Calculated properties

DFT (PBEsol) predicts that CsZnBiF6 (P312) (-0.5% biaxial strain in the (10-10) plane) (remark: without LO-TO splitting) has an ω_max(Γ) of 428 cm-1.